[PBE] Re2MoTi [Fm-3m], (110) face, 4.4 Å film: surface energy = 2.78 J/m2
[r²SCAN] Sn2Zn3Ag3 [Pmm2]: lattice constant a = 4.473 Å, lattice constant b = 5.949 Å, lattice constant c = 5.609 Å
[PBE] body-centered cubic Nb: density of states within about 0.2 eV of the Fermi level = 1.548 states/eV per atom, mean Fermi velocity = 5.514 10⁵ m/s
[PBEsol] CdZnGe2P4 [I-4]: lattice constant a = 5.571 Å, lattice constant c = 10.81 Å